- SiMe3(NMe2) adsorbed on fluorinated MgO(111), with 13.1 bridging F per nm², intact molecule, surface coverage 1.09 nm^-2: r2SCAN+rVV10 (remark: not checked against measurements) binding energy to the surface (negative if bound) -0.44 eV
- H3PO4-induced splitting of Si(OH)2F-OSiH3 (SiO2 model cluster) at its Si–O bond under aqueous conditions, microsolvated by 2 extra waters, 1 mol/L etchant, associative route: r2SCAN-D4/SMD//B3LYP-D4 (remark: this method missed its lab check) largest free energy barrier at 25 °C measured from the reactants or any preceding minimum 47.9 kJ mol⁻¹, log10 of the reaction rate per bond in 1/s from the Eyring equation at 25 °C with 1 M etchant 4.4
- cubic SrTiO3 (Pm-3m) with Y on 6.25% of the Sr sites (1.0×10²¹ cm⁻³), periodic array of neutral dopants, at the undoped r2SCAN lattice, no spin-orbit coupling: TASK on r2SCAN geometries (remark: not checked against measurements; forms that distort the whole host were lower) carrier group velocity at the Fermi surface divided by that of the pristine host band, corrected for the array's zone folding 0.98, unfolded-band spectral weight at k_F 99 %, Y-projected weight of the band at E_F 0.2 %, band weight on replaced host atom (undoped, at FS) 0.1 %
- the transition state of the gas-phase silylation MoBr4 + SiH2Cl2 → Mo(SiHCl2)Br3 + HBr, triplet path: ωB97X-V d(Mo–Br) of the breaking bond 2.68 Å, Mayer bond order of the breaking Mo–Br bond 0.70, d(H–Si) of the breaking bond 1.92 Å, Mayer bond order of the breaking H–Si bond 0.20, Mo-Si distance (forming bond) 2.67 Å, Mayer bond order of the developing molybdenum–silicon bond 0.71
- bilayer CaI2 (parallel, AbC BcA stacking), sites labeled bottom to top, uppercase for anions and lowercase for cations: HSE06 on r2SCAN+rVV10 geometries (remark: not checked against measurements) VBM at Γ relative to the vacuum level above -7.354 eV, VBM weight on layer 1 from the bottom 50 %, VBM weight on layer 2 from the bottom 50 %, CBM energy at the M point referenced to the top-surface vacuum level -2.502 eV, wavefunction weight on layer 1 from the bottom at the conduction band edge E_c 50 %, wavefunction weight on layer 2 from the bottom at the conduction band edge E_c 50 %
- rs-GaN with 4.17 cation% Mg and 4.17 cation% Ge, cell and ions relaxed to zero stress, single Ga44Mg2Ge2N48 SQS cell: DFT-r2SCAN (remark: not checked against measurements) a lattice parameter 4.221 Å
- quartz (SiO2) [No. 154], complex of a silicon-site vacancy and a hydrogen interstitial, minimum-energy configuration at every charge state: DFT-HSE06 (remark: depends on the cell's size; not checked against measurements) relaxation volume in charge state -1 with the Fermi level at the valence band maximum -50.7 Å3, defect relaxation volume in charge state -1 at E_F = E_CBM -67.5 Å3, slope of defect formation energy vs. (001) biaxial tensile strain, charge state -1, Fermi level at VBM 112 meV/%, minimum ∂E_form/∂ε over orientations, uniaxial tension along [100] with lateral relaxation, charge state -1, Fermi level at E_v -9 meV/%, maximum strain derivative of the defect formation energy over orientations, uniaxial tension along [100], charge state -1, Fermi level at the VBM 90 meV/%
- amorphous HfO2 with 6.7 F atoms/nm², Mo atom (bonded to 6 F, and to O of the surface) of intact adsorbed MoF6, adsorption density 0.84 nm⁻²: r2SCAN+rVV10 (remark: one small patch, and a learned potential made the glass; the surface is metastable, as it has a lower form; a bond of the surface opens) minimum bond distance r_min(Mo–F) 1.83 Å, maximum Mo–F bond length 2.10 Å, Mo(adsorbate)-O(surface) bond distance 1.77 Å, z coordinate relative to the highest non-hydrogen atom of the slab without adsorbate -0.8 Å